First-principles data

Q: What does HSE12s give for Mo-site Co in 2H-MoS₂ (1 out of 8) (remark: doubtful: the moment doesn't fit the electron count, so bands are partly filled on this k-mesh)?
A: The cell spin magnetic moment is 1.499 μ_B and the maximum spin magnetic moment on a single atom is 2.286 μ_B.

Task: estimate the r2SCAN result for chalcopyrite MgGeAs₂.
Answer: lattice constant a 5.961 angstrom and lattice constant c 11.09 angstrom

Q: What does HSE06 give for a neutral Mo-on-vanadium antisite in VMoF₆ in R3̄ (32-atom simulation cell)?
A: The calculated energy gap between occupied and unoccupied states is 1.997 eV and the maximum spin magnetic moment on a single atom is 2.010 μ_B.

Task: estimate the r²SCAN+D4 result for the (100) surface of AgAlS2 in Pna21 (6.6 Å film).
Answer: ionization potential 5.78 eV

Task: estimate the PBEsol result for the Rb₂PdO₂ (010) surface in Cmc2₁ (t_film = 22.3 Å).
Answer: surface energy per unit area 0.58 J/m²

Q: What does PET-OMat-S (machine-learned potential) give for the 1T-PdSe₂ (112̄0) surface (t_film = 9.4 Å)?
A: The surface energy per unit area is 0.61 J/m².

Q: What does PBEsol give for PdPtCu2 in P4/mmm (remark: doubtful: the average over energy may be far from the value at the Fermi level itself, and can even change the other way)?
A: The DOS within ~0.4 eV of E_F is 1.153 states/eV per atom.

Q: What does MVS give for vanadium-site Nb in V₂GaC MAX phase (1 out of 16)?
A: The DOS within ~0.4 eV of E_F is 0.527 states/eV per atom.

Task: estimate the HISS result for a neutral Au-on-Pd antisite in PdAuO₂ in P6₃/mmc (32-atom simulation cell) (remark: doubtful: the cells may be in different spin or electronic states, so their differences needn't come from the stated change).
Answer: DOS within ~0.4 eV of E_F 0.338 states/eV per atom

Q: What does MACE-MPA-0 (machine-learned potential) give for La3Pt3InGaSn in Pm?
A: The volume is 23.5 Å³ per atom.

Task: estimate the r2SCAN result for Hf₂TiGe₂ in P4/mbm.
Answer: lattice constant a 6.908 angstrom, lattice constant c 3.751 angstrom, ρ 10.21 g/cm3, average nearest-neighbor distance 2.649 angstrom and shortest nearest-neighbor distance 2.589 angstrom

Q: What does optPBE-vdW give for the IrPt₈ (001) surface in I4/mmm (t_film = 5.8 Å) (remark: doubtful: it includes the strain energy of another functional's geometry)?
A: The surface energy per unit area is 2.00 J/m².

Q: What does HSEsol give for PbCd₂ZnSe₄ in Cm?
A: The calculated band gap is 0.83 eV.

Q: What does PBEsol give for CoSn₈ in P6̄2m?
A: The DOS within ~0.2 eV of E_F is 0.516 states/eV per atom, the shear modulus (VRH average) is 10.08 GPa, the E_VRH is 28.52 GPa, the C11 is 65.72 GPa, the C12 is 53.35 GPa and the C13 is 46.34 GPa.

Q: What does r2SCAN give for a neutral Zn vacancy (site 4 of 5) in MgZn7SSe7 in Cm (32-atom cell, from the pure elements)?
A: The E_form is 3.95 eV.

Task: estimate the HSE12s result for BaSr₂TeS₂ in Cc.
Answer: longitudinal sound speed in the polycrystalline material 4.208 km/s, polycrystalline transverse sound velocity 2.447 km/s and elastic Debye temperature θ_D 252.8 K

Task: estimate the HSEsol+SOC result for the (11-20) surface of TaNb2C2 in R-3m (4.7 Å film).
Answer: DOS within ~0.2 eV of E_F 0.543 states/eV per atom

Q: What does r2SCAN give for PdNiCu₂ in R3̄m?
A: The DOS within ~0.2 eV of E_F is 0.723 states/eV per atom, the mean Fermi speed is 4.077 10⁵ m/s, the spin polarization P close to the Fermi level is -46.93 % and the maximum spin magnetic moment on a single atom is 0.518 μ_B.

Task: estimate the r2SCAN result for CaIrCoSi₂ in I4̄m2.
Answer: bulk modulus K 135 GPa

Task: estimate the r2SCAN result for the MgHfNi₂Bi₂ (110) surface in I4̄2d (t_film = 6.5 Å).
Answer: work function φ 4.04 eV

Q: What does PBEsol give for the CaAg₂Zn₂ (100) surface in I4/mmm (t_film = 8.3 Å)?
A: The work function φ is 3.78 eV.

Task: estimate the PBEsol result for a neutral S vacancy defect (next to 2 Ta and 1 W) in a sheet of TaWS₂Se₂ (36-atom cell, chemical potentials of the pure elements).
Answer: E_form 3.01 eV

Q: What does HSE06 give for the MgLaIr₂Ge₂ (101̄0) surface in P3̄m1 (t_film = 3.7 Å)?
A: The calculated band gap is 0.00 eV.

Task: estimate the HSE06 result for the Sr₂Ag₂Ge (010) surface in C2/c (t_film = 11.9 Å).
Answer: work function φ 2.95 eV

Task: estimate the PBEsol result for the Sc₂ZrO (112̄0) surface in P6₃/mmc (t_film = 6.3 Å).
Answer: DOS within ~0.2 eV of E_F 0.997 states/eV per atom

Q: What does r2SCAN give for Nb-site Ta in Nb₄NiAs in P4/mcc (1 out of 16)?
A: The lattice constant a is 6.225 angstrom, the lattice constant c is 5.048 angstrom, the mean dopant-site bond length (CN = 5) is 2.692 angstrom and the atomic volume change ΔΩ/Ω_0 is -0.065 %.

Q: What does r2SCAN give for a neutral Ga vacancy defect (next to 2 N) in Ga₄NP₂Sb in Pmm2 (32-atom cell, chemical potentials of the pure elements)?
A: The E_form is 0.18 eV.

Task: estimate the SG4 result for Ba₂AlBiO₆ in Fm3̄m.
Answer: volume 13.3 Å³ per atom

Q: What does PET-OMAD-S (machine-learned potential) give for a neutral W-on-Nb antisite (next to 4 Nb and 4 W) in Nb₃W₄ in R3̄m (28-atom simulation cell, W-rich chemical potentials)?
A: The E_form is -0.10 eV.

Q: What does PBEsol+DMFT give for ScMnFe₂C in P4/mmm?
A: The largest long-lived d-shell local moment in the paramagnetic state is 1.362 μ_B and the maximum instantaneous local moment of a d shell is 2.253 μ_B.

Q: What does LDA give for CdZn₂STe₂ in P3m1?
A: The reciprocal of the direction-averaged inverse hole effective mass is 0.157 m₀.

Task: estimate the HSE06 result for the cubic LiI (110) surface (t_film = 4.2 Å).
Answer: calculated band gap 4.84 eV
In experiments on bulk LiI (NaCl structure, Fm-3m), the band gap is 6.1 eV.